PbZrO3 (space group P4mm), +1.5% biaxial strain in the (001) plane by GGA-PBEsol -> E_strained − E_unstrained 4.337 meV/atom, average in-plane stress (tensile positive) 3.369 GPa
Cd7HgS8 (space group Cm), +2% biaxial strain in the (010) plane, other dimensions held by Stillinger-Weber (force field) -> E_strained − E_unstrained 9.077 meV/atom, average in-plane stress (tensile positive) 2.829 GPa
SnSi2O6 (space group No. 5), (001) biaxial strain, ε = +1.6% by GGA-PBEsol -> E_strained − E_unstrained 0.743 meV/atom, average in-plane stress (tensile positive) 0.861 GPa
magnesium oxide (MgO), +3% uniaxial strain parallel to [111] by rigid-ion Morse (force field) -> E_strained − E_unstrained 7.018 meV/atom, tension-positive uniaxial stress 7.983 GPa